| compound | space group | case | theory | remark | result |
|---|---|---|---|---|---|
| 4H-silicon carbide | - | tantalum interstitial (Ta$_{\mathrm{i}}$), 4H polytype, charge +2, spin 1/2, about Cs symmetry, nucleus: Si with 3 C at 1.76 to 1.92 Å and 1 Ta at 2.26 Å, 2.26 Å from the atom with the most spin | r2SCAN on HSE06 geometries | the isotropic part lacks core polarization | Fermi-contact hyperfine coupling a for silicon-29 13.5 MHz; ²⁹Si anisotropic HFCC A$_{aniso}$ (A∥ = A$_{iso}$ + 2A_aniso) 3.56 MHz |
| (101) surface of α-cristobalite SiO$_2$ with 4.9 Q³ silanols/nm² | - | band of the Si-O stretch of OH bonded to Mg and Si (one mode per cell) at the reacting site after the step Mg-O-H* + Hf(NMe2)4 → Mg-O-Hf(NMe2)3* + HNMe2 (earlier: MgCp2 binds at O-H and loses Cp as CpH, then H2O replaces the grafted group's Cp with OH, releasing CpH), computational cell 1.6 nm² in area | r2SCAN+rVV10 | not checked against measurements; the product may have lower forms | I$_{IR}$ per cell (E ⊥ surface) 64 km/mol |
| fluorinated wurtzite ZnO(0001), with 5.6 bridging F per nm² | - | surface Zn atom (bonded to 3 O, and to O of the adsorbate; 1.2 Å below the adsorbate-free surface's top heavy atom; one of 2 alike) beside reacted acetic acid (split into C2H3O2 (on Zn) and H (on F)), θ = 0.92 nm⁻² | r2SCAN+rVV10 | the slab has an unscreened polarization field; other products may be lower | shortest Zn–O bond length 1.98 Å; distance from Zn to its farthest bonded O neighbor 1.99 Å; length of the Zn-O bond to the adsorbed species 2.11 Å |
| reaction Al(CH3)* → Al* + CH3* on Al/Rh-terminated RhAl(110) precovered with 15.8 Al per nm² | - | slab area 1.01 × 10⁻¹⁴ cm² per cell | RPBE//rev-vdW-DF2 | this method puts whole depositions too far uphill; the surface itself rearranges | reaction energy for separately adsorbed reactants and products 0.27 eV |
| thermal (non-plasma) ALD of Ni on Ni(111), a Ni(CH2CHCH2)Cp half-cycle followed by a H$_2$O half-cycle | - | doses: 10 Pa for 2 s then 100 Pa for 10 s, with 5 s purges | a mean-field microkinetic model on RPBE//rev-vdW-DF2 (worse than guessing on published processes) | this model missed its lab check; the model has no sink for the precursor's carbon, so any that stays limits growth; no growth of Ni; that may be false, as this functional puts deposition too far uphill | net growth per cycle of nickel at a deposition temperature of 100 °C 0.00 atoms/nm²; net growth per cycle of nickel at a deposition temperature of 200 °C 0.00 atoms/nm²; net growth per cycle of nickel at a deposition temperature of 300 °C 0.00 atoms/nm²; net growth per cycle of nickel at a deposition temperature of 400 °C 0.00 atoms/nm² |
| hydroxylated monoclinic HfO$_2$($\bar{1}$11) slab carrying 2.3 bridging and 2.3 terminal OH groups per square nanometer | - | band of the Hf-O stretch of O bonded to Hf and Mo (mixed with the antisymmetric Hf-O stretch of O bonded to three Hf and Mo; Mo-O stretch of O bonded to three Hf and Mo; one mode per cell) at the reacting site before the step O-MoO2Cl* + H2O → O-MoO2(OH)* + HCl (earlier: MoO2Cl2 binds at O-H and loses Cl as HCl), computational cell 1.3 nm² in area | DFT-PBEsol | - | mean bond distance of the stretching bonds 2.196 Å |
| gallium(III) arsenide | - | tellurium-gallium pair (Te$_{\mathrm{As}}$–Ga$_{\mathrm{As}}$), charge 0, spin 1/2, about Cs symmetry, nucleus: Te with 4 Ga at 2.67 to 2.77 Å, part of the defect, 3.94 Å from the atom with the most spin | DD-PBE0 on HSE06 geometries | - | spin density integrated over the atom's Voronoi cell 0.045 electrons |
| beta-gallium(III) oxide | - | vacancy-lithium pair (V$_{\mathrm{O}}$–Li$_{\mathrm{Ga}}$), mean bond lengths 2.00 Å to the 6 O neighbours of the Ga site and 1.87 Å to the 3 Ga neighbours of the O site, net magnetization 1 μB at charge -1 and 0 μB at charge -2, metastable configuration of charge -1 | DFT (r2SCAN) | one charge is never the lowest (negative U) | ΔQ (-1/-2) 3.15 amu^½ Å; max. atomic displacement, -1/-2 0.23 Å |
| gaseous Y(NH2)(OiPr)2 | - | name: amidodiisopropoxoyttrium | ωB97X-D3(BJ) | - | net atomic charge of yttrium in the Hirshfeld scheme 0.92 e; q$_{Hirshfeld}$(NH2 ligand) -0.30 e; Hirshfeld charge on each isopropoxo ligand -0.31 e |
| adlayer of HfCp on Si-terminated HfSi(210) (axes b < c < a) | - | slab area 2.14 × 10⁻¹⁴ cm² per cell | rev-vdW-DF2 | - | Φ at 0.5 adsorbates per nm² 4.03 eV; average Bader charge per adsorbate at a coverage of 0.5 nm⁻² 0.55 e; Φ at 3.3 adsorbates per nm² 3.21 eV; average Bader charge per adsorbate at a coverage of 3.3 nm⁻² 0.29 e; Φ at 3.7 adsorbates per nm² 3.42 eV; average Bader charge per adsorbate at a coverage of 3.7 nm⁻² 0.30 e |
| solid Ga(C19H36N3)Cl2 (C19H36N3 has SMILES CC(C)N(C(=NC1CCCCC1)[N-]C1CCCCC1)C(C)C) | - | molecular crystal, space group C2/c, 2 formula units per primitive cell, hypothetical packing copied from the Al analogue | rev-vdW-DF2 | - | average Ga-Cl bond distance 2.189 Å; average Ga-N bond distance 1.950 Å; nearest C–H distance between neighboring molecules 2.74 Å; nearest Cl–H distance between neighboring molecules 2.84 Å; shortest H···H contact between neighboring molecules 2.29 Å |
| α-aluminum oxide | R$\bar{3}$c | yttrium-carbon pair (Y$_{\mathrm{Al}}$–C$_{\mathrm{O}}$), charge +3, spin 1/2, about C1 symmetry, nucleus: O with 4 Al at 1.84 to 1.96 Å, 2.52 Å from the atom with the most spin | PBEsol on HSE06 geometries | - | Fermi contact hyperfine coupling a$_{iso}$ of ¹⁷O -12.4 MHz; ¹⁷O dipolar hyperfine coupling T (A∥ = a$_{iso}$ + 2T) -6.66 MHz; spin density integrated over the atom's Voronoi cell 0.040 electrons |
| an extra Ag atom in amorphous Si4O5N2 | - | charge -1, Fermi level at mid-gap, mean over cells' lowest sites | PBEsol on r2SCAN geometries | not checked against measurements; a learned potential made the glass | solution energy with bulk silver as the reference state 2.25 eV; solution energy relative to a free silver atom -0.83 eV |
| thermal ALD of ScSi on Sc/Si-terminated ScSi(010) (axes c < a < b) from Sc(acac)3, then SiHCl3, then H2 | - | doses: 10 Pa for 2 s then 100 Pa for 10 s then 100 Pa for 10 s, with 5 s purges, acac: acetylacetonate | a mean-field microkinetic model on optB88-vdW//rev-vdW-DF2 (worse than guessing on published processes) | this model missed its lab check; the model has no silicide that is richer in Si; the precursor already loosens a ligand as it lands; the model has no sink for the precursor's carbon, so any that stays limits growth; some by-products' volatility is assumed; saturation is unsure, as dense layers rebuild the surface; no growth of ScSi, with solid Sc2O3 favoured; that may be false, as this functional puts deposition too far uphill | net growth per cycle of scandium at a deposition temperature of 400 °C 0.00 atoms/nm² |
| pristine Ir(111) | - | C atom (bonded to 2 H, N and C; one of 6 alike) of intact adsorbed Ta(NtBu)(NEt2)3, θ = 0.63 nm⁻² | r2SCAN ΔSCF on r2SCAN+rVV10 geometries | its lab check passed, but had no case like this | C 1s core-level binding energy relative to E$_F$ (calibrated against one experimental peak) 284.86 eV |
| tetragonal (P42/nmc) HfO2 with Li on 6.25% of the cation sites and compensating vacancies on 4.69% of the O sites | - | stress-free, one quasi-random Hf30Li2O61 cell | hybrid DFT (HSE06) | not checked against measurements; the tetragonal cell is distorted, and is tetragonal only on average | average high-frequency dielectric constant ε$_∞$ 4.27 |
| IGZO | P2/m | vacancy-tin pair (V$_{\mathrm{Zn}}$–Sn$_{\mathrm{Ga}}$), cation-ordered structure, total magnetic moment 1 μB for q = 0 and 0 μB for q = -1 | hybrid DFT (HSE06) | one charge is never the lowest (negative U); the carrier changes its orbital on the way; from an extrapolated curve; such barriers missed their lab check, and real ones can be far lower | classical hole capture barrier at charge -1 from the configuration coordinate diagram 0.00 eV |
| Si$_3$Ge (space group P-4m2) in which Tl replaces 1.04% of the Si atoms (3.8×10²⁰ cm⁻³) | - | ordered alloy, charge-neutral dopants repeated periodically, Si_2Ge_2-coordinated site, cell at the pristine-host r2SCAN lattice, site symmetry mm2 (C2v), spin-orbit omitted | TASK on r2SCAN geometries | the same calculation in HSE06 missed its lab check; another form is close in energy, and other methods may prefer it | computed ΔE$_g$ (undoped host, same hole density, jellium background) 0.008 eV; optical effective mass for the same hole doping modelled by a uniform neutralising background instead of dopants 0.295 m0; bare plasma frequency ω$_p$ of the pristine host at equal hole density in a uniform neutralising background 1.33 eV |
| amorphous Ga-Zn oxide (Ga:Zn = 1:1) | - | O atom (bonded to 2 Ga and 2 Zn at 1.85 to 2.14 Å), defect-free, quenched sample 4 | LAK on r2SCAN geometries | such values missed their lab check; a learned potential made the glass | oxygen-17 quadrupolar coupling C_Q 2.83 MHz |
| amorphous indium gallium zinc oxide with an atomic ratio of In:Ga:Zn = 5:1:3 | - | O atom (bonded to 2 In and 2 Zn; 3.88 Å from the defect) at an O vacancy holding one H (charge -1; as H on metal; the missing O was bonded to 2 In and 2 Zn; nearest metals In at 1.6 Å, In at 2.0 Å, Zn at 2.1 Å, Zn at 3.2 Å and Zn at 3.5 Å) | LAK on r2SCAN geometries | such values missed their lab check; a learned potential made the glass; metals trap two of the electrons, and in HSE06 such forms are almost never as stable as charge +1; the sign means little, as η is near 1 | oxygen-17 quadrupolar coupling C_Q -1.58 MHz |
| Si2N2O | Cmc21 | Ni on Si's site, net spin 5 μB at charge +1 and 4 μB at charge 0 | r2SCAN + one-dimensional multiphonon theory with HSE06 coupling | the spin is unsure; one charge would lose its carrier to a band; from an extrapolated curve; such values missed their lab check badly, and real capture can be far faster | direct multiphonon-emission cross section for valence-band hole capture at 300 K, q = 0 3.9e-17 cm² |
| HfO$_2$-covered Si(001) | - | Hf atom (bonded to 6 O at 2.00 to 2.31 Å and 1 F at 2.66 Å; bonded to the added F; 3.1 Å into the amorphous HfO2 from the interface) at an O vacancy with added F (charge +1; 0.5 Å into the amorphous HfO2 from the interface) in a stack | hybrid DFT (HSE06) | one small model of the interface | IAO partial charge on Hf in the ground state 1.53 e |
| ruthenium metal | P6$_3$/mmc | sulfur interstitial migration, along the fastest axis, parallel to the (001) plane, H$_2$S and H$_2$ partial pressures of 1 bar each, dilute-solution approximation, compound formation neglected | PBEsol + harmonic transition-state theory on rescaled r2SCAN geometries and vibrations | not checked against measurements; the small cell strains the interstitial, raising its energy; the small cell strains the saddle, raising its energy | common logarithm of the permeability coefficient in atoms per metre per second at 100 °C -48.7; common logarithm of the permeability coefficient in atoms per metre per second at 400 °C -18.2; common logarithm of the permeability coefficient in atoms per metre per second at 800 °C -4.0 |
| germanium | - | phosphorus-carbon pair (P$_{\mathrm{Ge}}$–C$_{\mathrm{Ge}}$), spin-polarized, total moment 1 μB at charge state 0 and 0 μB at charge state -1 | HISS | the pair isn't bound at some charges; such barriers missed their lab check, and real ones can be far lower | classical electron capture barrier at charge 0 from the configuration coordinate diagram 0.00 eV; E$_b$ (Marcus), electron capture, q = 0 0.00 eV; Marcus activation energy for hole capture by the defect in charge state -1 0.69 eV |
| aluminum nitride | - | nitrogen-scandium pair (N$_{\mathrm{i}}$–Sc$_{\mathrm{Al}}$), charge +2, spin 1/2, about Cs symmetry, nucleus: N with 1 N at 1.18 Å, 1 Al at 1.93 Å and 1 Sc at 2.34 Å, part of the defect and with the most spin, mean of 2 alike | r2SCAN on HSE06 geometries | - | ¹⁴N nuclear quadrupole coupling constant 4.63 MHz; spin density integrated over the atom's Voronoi cell 0.391 electrons |
| Pd at the Σ5 (001) twist grain boundary in bcc Mo | - | 1 solute atom per 0.99 nm² | RPBE | the same calculation in r2SCAN missed its lab check | solute binding energy at the most stable site relative to a substitutional site in bulk Mo, negative if bound -1.15 eV |
| (0001) face of β-Si$_3$N$_4$ bearing 6.0 NH$_2$ and 6.0 NH per 100 Å² | - | reaction N-H* + SiH3Me → N-SiH2Me* + H2 (first ligand exchange), simulation box cross-sectional area: 1.50 nm2 | r2SCAN+rVV10 | - | zero-point energy correction to the activation barrier from the adsorbed state -0.11 eV; zero-point energy correction to the transition-state energy relative to the separated reactants -0.10 eV; zero-point correction to the adsorption energy of the unreacted molecule 0.02 eV; zero-point energy correction to the reaction energy (separated reactants to separated products) -0.19 eV |
| hydroxylated bixbyite In$_2$O$_3$(111) surface with a bridging OH density of 3.4 nm⁻² | - | reaction O-InMe2* → O-In(CH2)* + CH4 (hydrogen transfer between ligands; following O-H* + InMe3 → O-InMe2* + CH4; the grafted In is bonded to one O and one OH of the surface), slab model with a 1.78 nm² lateral cell | rev-vdW-DF2//r2SCAN+rVV10 | not checked against measurements; a spin crossing wasn't calculated; charge probably enters the slab's conduction band, so it's sensitive to the k-mesh and method | energy barrier 1.79 eV; reverse barrier relative to an intermediate state 0.82 eV |
| near-interface Ga dangling bond with three N back-bonds at Al$_2$O$_3$/Al$_{0.25}$Ga$_{0.75}$N(0001) | - | 0.9 Å into the Al0.25Ga0.75N from interface 1, the Ga face, (0001), of Al0.25Ga0.75N against Al2O3, total charge 0, reaction: Ga• + HCl → Ga-Cl + H | DFT (r2SCAN) | one path at one site in one model; not checked against measurements | reaction energy for infinitely separated reactants and products 1.51 eV |
| freestanding (011)-oriented Hf$_{0.5}$Zr$_{0.5}$O$_2$ thin film 8 cation layers thick, cut from the ferroelectric orthorhombic Pca2_1 phase | - | polar axis along c, alternating Hf and Zr planes, 3 HF adsorbed per 37 Å² surface cell on each side | r2SCAN on r2SCAN+rVV10 geometries | not checked against measurements; includes the effect of the field from its faces' net charge; the bare film is only metastable | binding energy per adsorbed HF relative to the pristine film (negative for favorable binding) -2.005 eV |
| gaseous InCl(OH)2 | - | name: chlorodihydroxoindium | G0W0@ωB97X-D3(BJ)//ωB97X-D3(BJ) | not checked against measurements | vertical ionization energy from occupied level 2 (counted from the HOMO, degenerate levels as one) 11.8 eV; vertical ionization energy from occupied level 3 (counted from the HOMO, degenerate levels as one) 11.9 eV; vertical ionization energy from occupied level 4 (counted from the HOMO, degenerate levels as one) 12.4 eV; vertical ionization energy from occupied level 5 (counted from the HOMO, degenerate levels as one) 12.7 eV; vertical ionization energy from occupied level 6 (counted from the HOMO, degenerate levels as one) 14.3 eV; vertical ionization energy from occupied level 7 (counted from the HOMO, degenerate levels as one) 15.8 eV |
| reaction [CH3][N]1[Si]2[N]([CH3])[C]12[CH3]* → cyclo[C(CH3)N(CH3)SiN(CH3)]* on Ni/Si-terminated NiSi(010) (axes b < a < c) | - | - | r2SCAN+rVV10//rev-vdW-DF2 | the same calculation in rev-vdW-DF2 missed its lab check; further bonds break past the saddle | forward activation barrier from the adsorbed reactant 0.34 eV |